Q: What does DD-RSH-CAM give for the Ag_i defect in α-Sb2Te3?
A: The distance from the Ag atom to its nearest neighbour, Te (charge +1) is 2.95 Å.